| Compound | Symmetry | System | Functional | Remark | Result | experimental value |
|---|---|---|---|---|---|---|
| trigonal TaGeSi | P3$_{2}$12, No. 153 | - | PBEsol | - | average DOS within approximately ±0.2 eV of the Fermi level 0.356 states/eV per atom | - |
| monoclinic PtPdSi$_{2}$ | P2$_{1}$/m, No. 11 | (010) surface, film 7.2 angstroms in thickness | PBE | - | workfunction 4.8 eV | - |
| tetragonal HfZrSi$_{2}$O$_{8}$ | I-4, No. 82 | - | HSE06@PBE | - | theoretical largest energy gap near the Fermi level 6.521 eV; theoretical HOMO-LUMO energy gap ΔE$_{HL}$ 6.521 eV | - |
| rhombohedral MgZnTe$_{2}$ | R3m, No. 160 | neutral antisite Te on the Zn sublattice (TeZn) (site 2 of 2), 32-site supercell, all Δμ = 0 relative to the elemental phases | r2SCAN | - | ΔE$_{f}$ 2.7 eV | - |
| monoclinic SnGeBi$_{4}$Te$_{8}$ | C2/m, No. 12 | two-dimensional crystal, 1-layer | PBE0@PBE | - | E$_{vac}$ − E$_{VBM}$ 5.5 eV | - |
| AlN | - | Cd replacing Al (CdAl), 1 of 18 replaced | LDA | - | theoretical largest energy gap near the Fermi level 3.526 eV; theoretical HOMO-LUMO energy gap ΔE$_{HL}$ 0.000 eV | undoped AlN (P63mc): band gap = 6.28 eV |
| rhombohedral Sc$_{2}$SeTe$_{2}$ | R-3m, No. 166 | two-dimensional crystal, 2-layer-thick film | PBE+D3(BJ) | - | workfunction 5.1 eV | - |
| Al8N5P3 | P3m1 | Pb substituting for Al (site 5 of 8), 12.5% Pb | PBE | - | ⟨d$_{NN}$⟩ (dopant site, 4-fold coordination) 2.609 Å; relative change in mean atomic volume 12.74 % | - |
| MoSeTe | - | two-dimensional crystal | PW91 | doubtful | E$_{vac}$ − E$_{VBM}$ 5.6 eV | - |
| tetragonal TiIr$_{2}$Al | P4/mmm, No. 123 | neutral vacant Ir site (VIr), 32-site supercell, all Δμ = 0 relative to the elemental phases | MACE-MPA-0 (machine-learned potential) | - | ΔE$_{f}$ 2.1 eV | - |
| Ta$_{2}$NbGe$_{6}$ | - | slab cut parallel to the (001) plane, ~14 Å thick ({0001} of the parent hexagonal lattice) | r2SCAN | - | average DOS within approximately ±0.2 eV of the Fermi level 0.616 states/eV per atom | - |
| monoclinic Si$_{4}$C | Cm, No. 8 | neutral vacant Si site (VSi) (site 8 of 8), silicon-rich, 30 atoms/cell | PET-MAD-S 1.6 (machine-learned potential) | - | ΔE$_{f}$ 1.6 eV | - |
| hexagonal Pb$_{3}$Sn | P6$_{3}$/mmc, No. 194 | - | r2SCAN | - | average DOS within approximately ±0.2 eV of the Fermi level 0.461 states/eV per atom | - |
| TiMo2Si6 | C222 | neutral B interstitial, 36-atom cell, from the pure elements | PET-OMAD-S (machine-learned potential) | - | ΔE$_{f}$ 1.5 eV | - |
| orthorhombic InCr$_{3}$O$_{4}$Cl$_{4}$ | Pmm2, No. 25 | two-dimensional crystal, 2-layer-thick film | LDA+U | doubtful | E$_{vac}$ − E$_{VBM}$ 6.2 eV | - |
| SrCaTiRuO6 | Pmmm | - | r2SCAN+rVV10 | - | average DOS within approximately ±0.4 eV of the Fermi level 0.272 states/eV per atom; near-E$_{F}$ spin polarization -15.15 %; maximum local spin moment 0.632 Bohr magnetons | - |